With DFT-HSE06, we obtain for interstitial Si (Si$_{i}$) in alpha-As$_2$Te$_3$ (C2/m) (remark: a lower state may be missing; the guest may have taken a host atom's site; spin-orbit coupling matters here, and is left out; a charge may not be stable; this method missed its lab check) an ε(2+/4+) − E$_v$ of 0.01 eV and an E$_c$ − ε(2+/4+) of 0.72 eV.
Calculations on the reaction O-Ni(acac)* + H2 → O-NiH* + Hacac (co-reactant's ligand exchange; following O-H* + Ni(acac)2 → O-Ni(acac)* + Hacac; the grafted Ni is bonded to one O and one OH of the surface) on hydroxylated α-cristobalite SiO$_2$(101) with 4.9 single silanols per nm² (1.63 nm² slab cell) with transition-state theory on RPBE//r2SCAN+rVV10 (remark: r2SCAN+rVV10 missed its lab check on barriers) yield a log10(rate/s⁻¹) per free site from the gas at 1 Torr, 100 °C of -16.8, a log10(rate/s⁻¹) per free site from the gas at 1 Torr, 200 °C of -12.5, a log10(rate/s⁻¹) per free site from the gas at 1 Torr, 300 °C of -9.7 and a log10(rate/s⁻¹) per free site from the gas at 1 Torr, 400 °C of -7.8.
With HSE06-D3(BJ)//r2SCAN+rVV10, we obtain for the etch reaction ZrF4(s) + H2O(g) → ZrF3(OH)(g) + HF(g) of crystalline ZrF$_4$ (C2/c) (remark: only r2SCAN+rVV10 has a lab check's verdict) an overall reaction energy, normalised to the number of atoms removed of 2.76 eV.
Calculations on the reaction MoCp2Cl2(g) + 10/3 O3(g) → Mo(s) + Cl2(g) + 10 CO(g) + 5 H2(g) with r2SCAN+rVV10//rev-vdW-DF2 (remark: this method missed its lab check, putting depositions too far uphill) yield an E$_{elec}$(products) − E$_{elec}$(reactants) of -10.39 eV, a Gibbs free energy of reaction at 200 °C and 1 bar partial pressure of each gas of -20.08 eV, a Gibbs free energy of reaction at 300 °C and 1 bar partial pressure of each gas of -21.81 eV and a Gibbs free energy of reaction at 400 °C and 1 bar partial pressure of each gas of -23.54 eV.
With DFT-HSE06, we obtain for the Al-La pair (AlZr–LaZr) in monoclinic ZrO$_2$ (charge -1, spin 1/2, about C1 symmetry, nucleus: O with 1 Al at 1.88 Å, 1 O at 2.12 Å, 1 Zr at 2.15 Å and 1 La at 2.50 Å, with the most spin) (remark: this charge is never the stable one) a ¹⁷O A-tensor eigenvalue of smallest magnitude of 12.0 MHz, a ¹⁷O A-tensor eigenvalue of intermediate magnitude of 12.9 MHz, a ¹⁷O A-tensor eigenvalue of largest magnitude of -229 MHz and a core-polarisation term of the isotropic ¹⁷O HFCC of 69.3 MHz.
Calculations on a Zn atom (bonded to 4 O; 2.79 Å from the defect) at interstitial H (charge -1; as a hydroxyl; nearest metals Ga at 2.4 Å, Ga at 2.4 Å, Ga at 2.7 Å, Zn at 2.8 Å and Ga at 3.1 Å) in amorphous gallium-zinc oxide (2:1 Ga:Zn) with HSE06 on r2SCAN geometries (remark: such values missed their lab check; a learned potential made the glass; metals trap two of the electrons; includes a lasting rearrangement of the glass) yield a ⁶⁷Zn quadrupolar coupling constant C_Q of 30.8 MHz.
With RPBE on rescaled r2SCAN geometries, we obtain for F migration by the interstitial mechanism in NbN (P-6m2) (remark: not checked against measurements) a [001] migration barrier ΔE$_{mig}$ without zero-point vibrational energy (ZPVE) of 2.74 eV and a diffusion barrier along [001] with r2SCAN zero-point correction of 2.70 eV.
Calculations on ZrO$_2$:(Si,Ce) in the polar Pca2₁ phase, on 3.12% and 3.12% of cation sites respectively (zero pressure, one Zr$_{30}$SiCeO$_{64}$ SQS) with r2SCAN+rVV10 yield a V per cation of 34.00 Å³ and an average anion off-centring along the polar direction, relative to the fluorite sites of 0.254 angstrom.
Calculations on the product adduct of the vapor-phase abstraction step Al(CH$_3$)$_2$Cl + O → Al(CH$_2$)(CH$_3$)Cl + OH (triplet spin state) with ωB97X-D3(BJ) yield an entropy change from the isolated reactants at 298 K and 1 bar of -96.6 J/(mol K), an Al–O bond length (additional bond between the reactants) of 1.70 angstrom, a Mayer bond order for the additional inter-reactant Al-O bond of 1.21, a sum of Hirshfeld atomic charges Σq over the fragment from reactant 1 of 0.42 e and a net spin population on the first reactant fragment of 1.96.
With HSE06 on r2SCAN+rVV10 geometries, we obtain for ZrO$_2$:(Y,W) in the polar Pca2₁ phase, on 12.5% and 6.25% of cation sites respectively (stress-free, one Zr$_{26}$Y$_4$W$_2$O$_{64}$ SQS, most favourable unconstrained ferroelectric reversal path identified in a cell of 32 f.u.) (remark: not checked against measurements; the path passes a structure below both polar states) a switching barrier E$_b$ of 5.0 meV per formula unit.
With rev-vdW-DF2 on r2SCAN+rVV10 geometries, we obtain for the reaction Sn-O + NH3 → Sn-NH2 + H-O of one molecule with one Sn-O bond in amorphous ZnSnO$_3$ network (one representative bond of length 2.03 Å between the attacked Sn (bound to 6 O) and the departing O (bound to 1 Zn and 2 Sn, at 106° and 128° to the bond)) (remark: barely checked against measurements; a learned potential made the glass; other bonds change too; probably about 0.2 eV too low, to judge by coupled cluster on molecules; the search is unsure in glasses with a metal; includes the molecule's move from another atom, where it may react more easily; a higher saddle may lie on the way) an E$_{TS}$ − E(lowest state of the molecule beside the bond) of 1.19 eV.
Calculations on an O atom (neighbours In at 2.14 Å (which has 4 O), In at 2.21 Å (3 O), In at 2.23 Å (5 O), In at 2.28 Å (6 O); 3.11 Å from the defect) at an O vacancy with one H 2.2 Å away (charge 0; as H on metal; the missing O was bonded to 2 In and 1 Ga; the metals nearest to the vacant site are In at 1.7 Å, Ga at 1.9 Å, In at 2.9 Å, Zn at 3.2 Å and In at 3.4 Å) in non-crystalline In–Ga–Zn oxide with [In]:[Ga]:[Zn] = 3:1:1 with LAK on r2SCAN geometries (remark: not checked against measurements; a learned potential made the glass; it may ionize in a larger cell; this form is never the stable one in HSE06) yield a contact hyperfine parameter for O-17 of -41.5 MHz, a ¹⁷O hyperfine tensor eigenvalue closest to zero of -36.9 MHz, a ¹⁷O hyperfine coupling A$_{yy}$ (intermediate-magnitude principal value) of -37.3 MHz and a ¹⁷O hyperfine tensor eigenvalue of greatest magnitude of -50.4 MHz.
Calculations on (0001) cleavage of trigonal HfS$_2$ (P-3m1) (1T, fracture plane between atomic planes 3.00 Å apart, S termination on both cleaved faces) with r2SCAN+rVV10 yield a decohesion stress at 0.15 Å opening without atomic relaxation of 0.79 GPa, a decohesion stress at 0.3 Å opening without atomic relaxation of 1.24 GPa, a decohesion stress at 0.45 Å opening without atomic relaxation of 1.45 GPa, a decohesion stress at 0.6 Å opening without atomic relaxation of 1.52 GPa, a decohesion stress at 0.65 Å opening without atomic relaxation of 1.51 GPa and a decohesion stress at 0.8 Å opening without atomic relaxation of 1.48 GPa.
Calculations on gaseous Sc(NH2) (name: amidoscandium) with binary-encounter-Bethe (BEB) theory on G0W0 levels//ωB97X-D3(BJ) (remark: not checked against measurements) yield an electron-impact TICS at 50 eV of 8.47 Å², an electron-impact TICS at 70 eV of 8.42 Å², an electron-impact TICS at 100 eV of 7.88 Å², an electron-impact TICS at 200 eV of 6.01 Å², an electron-impact TICS at 500 eV of 3.46 Å² and an electron-impact TICS at 1000 eV of 2.08 Å².
Calculations on one N2 molecule on free-standing pristine monolayer InSe with r2SCAN+rVV10 (remark: r2SCAN+rVV10 missed its lab check on the few such cases measured) yield a physisorption binding energy E$_b$ (negative for a bound state) of -0.079 eV and a ΔE (in-pore well, vs. free gas) of 2.36 eV.
Calculations on the Y-Zr pair (YLa–ZrLa) in hexagonal La$_2$O$_3$ (charge 0, spin 1/2, about Cs symmetry, nucleus: Zr with 5 O at 2.06 to 2.13 Å, part of the defect and with the most spin) with PBEsol on HSE06 geometries (remark: this charge is never the stable one) yield a spin density integrated over the atom's Voronoi cell of 0.151 electrons.